Simulation summary

HISS predicts that a neutral Na vacancy in CsNaHgTe2 (C2/m) (30-atom cell) has a calculated largest E_g near the Fermi energy of 2.137 eV, a net spin magnetisation per cell of 1 μB and a highest spin magnetic moment among all atomic sites of 0.261 μB.

PBEsol predicts that a (101) slab of zirconium tantalum carbide ZrTaC₂ (P4/nmm, no. 129) (slab thickness = 9.1 Å) has a work function Φ of 3.98 eV.

rVV10 gives TaSn₂S₄Se₂ (C2/m, no. 12) (remark: without LO-TO splitting) a highest optical phonon frequency at Γ of 311 cm^-1.

Experiment gives undoped Lu2O3 (cubic, Ia-3) a band gap of 5.8 eV. PBEsol+D3 gives S substituting for O (site 2 of 5) in monoclinic Lu2O3 (C2/m) (1 in 18) a calculated largest E_g near the Fermi energy of 3.219 eV and a calculated HOMO-LUMO gap of 3.219 eV.

r2SCAN gives Pb_Al in Y-Cu-Zn-Al compound Y₂Cu₃Zn₄Al (P4̄m2, no. 115) (1 in every 4 substituted) a substitution energy of 0.71 eV.

HSE06 predicts that a (100) slab of Ir-Cu-Zn compound Ir₃CuZn₄ (I4/mmm, no. 139) (slab thickness = 4.2 Å) has a density of states within about 0.2 eV of the Fermi energy of 0.565 states/eV per atom.

HSEsol predicts that a (0001) slab of tin selenide Sn₂Se₃ (R3̄c, no. 167) (slab thickness = 6.5 Å) (remark: doubtful: this k-mesh is coarse for a metal) has an electron affinity (EA) of 4.33 eV.

HSE06 predicts that the strontium nickel oxide SrNiO₃ (P6₃mc, no. 186) has a formation enthalpy of -1.73 eV atom⁻¹.

HSE06 gives Pt_Au (14-fold site) in Ca-Ni-Au compound CaNi₄Au₈ (C2/m, no. 12) (1 in every 16 substituted) a substitution energy of -0.01 eV.

r2SCAN gives CsK₂HSe₂O₈ (Cm, no. 8) a conduction-band effective mass of 0.62 m_e.

MS1 gives neutral Hf_In in magnesium hafnium indium nitride MgHf₄InN₂ (P6̄m2, no. 187) (supercell size: 32 atoms) a density of states within about 0.4 eV of the Fermi energy of 0.497 states/eV per atom.

LDA+U gives Re_Y in wakefieldite (YVO₄) (1 in every 8 substituted) a net spin magnetisation per cell of 4 μB and a highest spin magnetic moment among all atomic sites of 1.957 μB.

r2SCAN+D3(BJ) predicts that SrBi2O4 (R-3m) has a calculated energy gap of 2.64 eV.

HLE16 predicts that neutral Cu_Se (site 2 of 2) in YScCu₂O₂Se₂ (P4mm, no. 99) (supercell size: 32 atoms) has a net spin magnetisation per cell of 0.998 μB and a highest spin magnetic moment among all atomic sites of 0.180 μB.

r2SCAN gives neutral V_Na in sodium gold lead telluride NaAuPbTe₂ (P1̄, no. 2) (supercell size: 30 atoms) a mean radial shift ⟨Δr⟩ of the defect's first neighbours (negative if inward) of -0.022 Å and a largest displacement magnitude among host-lattice atoms of 0.179 Å.

BEEF-vdW gives Bi_Mg in orthorhombic MgGeN₂ (Pna2₁, no. 33) (1 in every 8 substituted) a net spin magnetisation per cell of 0.999 μB and a highest spin magnetic moment among all atomic sites of 0.324 μB.